Calculated properties

Calculations on substitutional nickel on the aluminum site in aluminum nitride (AlN) (charge -1, spin 1, about Cs symmetry, nucleus: Ni with 4 N at 2.01 to 2.03 Å, part of the defect and with the most spin) with PBEsol on HSE06 geometries (remark: transition-metal guests' couplings missed their lab check; the orbital term is left out, and may be large) yield a b(⁶¹Ni) (A∥ = a_iso + 2b) of 14.3 MHz.